Formula, Case, Method, Remark, Initial-state O 1s core-level binding energy shift relative to the O average in the defect-free film [eV], Initial-state O 1s core-level shift (CLS) from the same atom's binding energy in the pristine structure [eV]
a-InZnO (In:Zn = 1:3), "O atom (bonded to 1 In and 3 Zn; 3.30 Å from the defect) at an O vacancy (charge 0; the missing O was bonded to 1 In and 3 Zn; nearest metals Zn at 1.7 Å, In at 1.9 Å, Zn at 2.1 Å, Zn at 2.4 Å and Zn at 3.2 Å)", r2SCAN, not checked against measurements; a learned potential made the glass; it may ionize in a larger cell; with the core hole its sign may differ, -0.05, -0.21
a-In–Ga–Zn–O with cation ratio In:Ga:Zn = 10:1:1, "O atom (bonded to 4 In; 3.84 Å from the defect) at an O vacancy (charge +2; the missing O was bonded to 2 In and 1 Ga; nearest metals In at 2.0 Å, In at 2.2 Å, Ga at 2.3 Å, In at 3.6 Å and Zn at 3.8 Å)", r2SCAN, "not checked against measurements; a learned potential made the glass; includes a lasting rearrangement of the glass; without the cell's charged background, about 0.2 eV higher per unit of positive charge; with the core hole its sign may differ", 0.44, 0.18
"InGaZnO4 (amorphous, quench rate = 3 K/ps)", "O atom (bonded to 2 Ga and 1 Zn; 2.99 Å from the defect) at an O vacancy (charge +2; the missing O was bonded to 1 In, 1 Ga and 2 Zn; nearest metals Zn at 2.2 Å, In at 2.5 Å, Ga at 2.7 Å, Zn at 3.0 Å and In at 3.5 Å)", r2SCAN, "not checked against measurements; a learned potential made the glass; includes a lasting rearrangement of the glass; without the cell's charged background, about 0.2 eV higher per unit of positive charge; with the core hole its sign may differ", 0.63, 0.46
non-crystalline Ga2O3, "O atom (bonded to 3 Ga; 2.35 Å from the defect) at interstitial H (charge -1; as H on metal; nearest metals Ga at 1.7 Å, Ga at 1.8 Å, Ga at 2.6 Å, Ga at 3.2 Å and Ga at 3.4 Å)", r2SCAN, "not checked against measurements; a learned potential made the glass; usually not the lowest form at this charge; without the cell's charged background, about 0.2 eV higher per unit of positive charge; with the core hole its sign may differ", -0.21, -0.33
a-In–Ga–Zn–O with cation ratio In:Ga:Zn = 1:3:2, "O atom (bonded to 2 In, 1 Ga and 1 Zn; 3.37 Å from the defect) at an O vacancy (charge +2; the missing O was bonded to 1 In, 1 Ga and 1 Zn; nearest metals Zn at 2.4 Å, In at 2.9 Å, Ga at 3.2 Å, Ga at 3.3 Å and Ga at 3.4 Å)", r2SCAN, "not checked against measurements; a learned potential made the glass; without the cell's charged background, about 0.2 eV higher per unit of positive charge; with the core hole its sign may differ", 0.16, 0.15
amorphous In-Ga-Zn oxide (In:Ga:Zn = 1:2:1), "O atom (bonded to 2 In and 1 Ga; 2.81 Å from the defect) at an O vacancy holding one H (charge +1; as H on metal; the missing O was bonded to 2 In and 1 Ga; nearest metals In at 2.0 Å, In at 2.1 Å, Ga at 3.0 Å, In at 3.3 Å and Zn at 3.3 Å)", r2SCAN, "not checked against measurements; a learned potential made the glass; without the cell's charged background, about 0.2 eV higher per unit of positive charge; with the core hole its sign may differ", 0.47, 0.07
a-In–Ga–Zn–O with cation ratio In:Ga:Zn = 1:1:4, "O atom (bonded to 4 Zn; 3.89 Å from the defect) at interstitial H (charge -1; as H on metal; nearest metals In at 1.8 Å, Ga at 2.4 Å, Zn at 2.6 Å, Zn at 2.7 Å and Ga at 3.3 Å)", r2SCAN, "not checked against measurements; a learned potential made the glass; usually not the lowest form at this charge; without the cell's charged background, about 0.2 eV higher per unit of positive charge; with the core hole its sign may differ", -0.58, 0.00
a-In–Ga–Zn–O with cation ratio In:Ga:Zn = 3:1:1, "O atom (bonded to 1 In and 2 Ga; 2.70 Å from the defect) at an O vacancy holding one H (charge -1; as H on metal; the missing O was bonded to 2 In and 1 Zn; nearest metals Ga at 1.1 Å, Zn at 1.8 Å, Zn at 2.0 Å, In at 3.3 Å and Zn at 3.4 Å)", r2SCAN, "not checked against measurements; a learned potential made the glass; it may ionize in a larger cell; metals trap two of the electrons, and in HSE06 such forms are almost never as stable as charge +1; without the cell's charged background, about 0.2 eV higher per unit of positive charge; with the core hole its sign may differ", -0.10, -0.62